DFT results

According to PBEsol+DMFT, TiAu3 (Pm-3m) has a maximum long-time d-shell magnetic moment in the paramagnetic phase of 1.287 μB, a max. instantaneous d moment of 1.942 μB and a ratio of the quasiparticle effective mass to the band mass of 2.015.

According to PBEsol+DMFT, Cr2VTiN4 (#25) (under 3 GPa pressure) has a maximum long-time d-shell magnetic moment in the paramagnetic phase of 2.293 μB and a max. instantaneous d moment of 2.680 μB.

According to PBEsol+DMFT, Co2RuFeY4 (#6) (ε_biax = +1.5% in the (010) plane) has a maximum long-time d-shell magnetic moment in the paramagnetic phase of 0.967 μB, a max. instantaneous d moment of 2.007 μB and a ratio of the quasiparticle effective mass to the band mass of 1.702.

At the PBEsol+DMFT level, Al5Ir2NiCo2 (#1) (Cm-ordered) shows a maximum long-time d-shell magnetic moment in the paramagnetic phase of 0.353 μB, a max. instantaneous d moment of 1.364 μB and a ratio of the quasiparticle effective mass to the band mass of 1.437.

At the PBEsol+DMFT level, Mo2MnMgO8 (#3) (ε_biax = -0.5% in the (010) plane) shows a maximum long-time d-shell magnetic moment in the paramagnetic phase of 4.765 μB and a max. instantaneous d moment of 4.791 μB.

According to PBEsol+DMFT, Mo3Co3Ag2 (Pmm2) has a maximum long-time d-shell magnetic moment in the paramagnetic phase of 0.768 μB, a max. instantaneous d moment of 1.819 μB and a ratio of the quasiparticle effective mass to the band mass of 1.915.

According to PBEsol+DMFT, InAg2Ni3 (#5) (under 5 GPa pressure) has a maximum long-time d-shell magnetic moment in the paramagnetic phase of 0.230 μB, a max. instantaneous d moment of 0.987 μB and a ratio of the quasiparticle effective mass to the band mass of 1.849.

According to PBEsol+DMFT, AlFeRuCr (#216) has a maximum long-time d-shell magnetic moment in the paramagnetic phase of 1.025 μB, a max. instantaneous d moment of 2.187 μB and a ratio of the quasiparticle effective mass to the band mass of 1.964.